Simulation summary

PbSbO2Br (space group Cmcm) by r2SCAN+rVV10 => magnetic moment per atom 0.00 μ_B/atom